Calculated properties

formula  space group  case  functional  remark  result
MoSbAs  Cmc21  -  DFT-HSE06  -  ΔH_f -0.07 eV per atom
orthorhombic Ba3CaTe4  Cmmm  +2% (001) biaxial strain, out-of-plane dimension fixed  DFT-HSE06  -  computed direct band gap 2.347 eV
orthorhombic NbNi2  Immm  -  TM  -  computed energy gap 0.00 eV
cubic TaNb6Zn  Pm-3  -  MACE-MPA-0 (machine-learned potential)  without LO-TO splitting  top zone-centre optical mode 220 cm⁻¹
Cd2SSe  P-4m2  -  DFT-HSE06  -  ΔH_f -0.77 eV per atom
orthorhombic In5P4As  Imm2  -  DFT-r2SCAN  -  reciprocal of the direction-averaged inverse hole effective mass 0.151 mₑ
NaHI2  I4/mcm  -  DD-r²SCANH  -  computed energy gap 5.22 eV
monoclinic La6P4SeS  C2/m  -  DFT-PBEsol  -  longitudinal wave velocity of the polycrystalline aggregate 5.003 km s⁻¹; speed of sound (shear waves, polycrystal) 2.846 km s⁻¹; Debye temperature from elastic constants 316.0 K
tetragonal Ru2Ni  I4/mmm  in the Ru2Pt lattice  DFT (LDA)  -  N(E) within ~0.2 eV of E_F 1.297 states/eV per atom; average band velocity magnitude at E_F 3.622 10⁵ m/s
cubic B4As3N  P-43m  -  RPA@r²SCAN  -  mixing energy relative to BN and BAs in the F-43m structure 477.1 meV/atom
AlVO4  P2/c  -  DFT-PBEsol  -  ΔH_f -2.63 eV per atom
rhombohedral RbK2Cu3As2  R-3m  -  DFT-PBEsol  -  reciprocal of the direction-averaged inverse hole effective mass 0.738 mₑ; G_Hill 14.55 GPa; polycrystalline Young's modulus (Hill) 37.09 GPa; c11 46.23 GPa; c12 14.09 GPa; c13 19.38 GPa